Benchmark for samarium gallium garnet (Sm3Ga5O12)

Shear modulus: calculated: r2SCAN meta-GGA 86.8 GPa | expt.: 85.06 GPa (garnet, 293 K, Hill average of single-crystal elastic constants, ultrasonic pulse)
C44: calculated: r2SCAN meta-GGA 88.4 GPa | expt.: 86.04 GPa (garnet, single crystal, 293 K)
Bulk modulus: calculated: r2SCAN meta-GGA 174 GPa | expt.: 169.27 GPa (garnet, cubic, 293 K, adiabatic, from single-crystal elastic constants, ultrasonic pulse)
Debye temperature: calculated: r2SCAN meta-GGA 516 K | expt.: 510.5 K (garnet, 293 K, from elastic constants, from room-temperature elastic constants); 512 K (garnet, from elastic constants)
Density: calculated: r2SCAN meta-GGA 6.86 g/cm³; HSE06 hybrid DFT 6.86 g/cm³ | expt.: 6.857 g/cm³ (garnet, cubic, 293 K, X-ray)
C12: calculated: r2SCAN meta-GGA 118 GPa | expt.: 113.5 GPa (garnet); 113.52 GPa (garnet, single crystal, 293 K)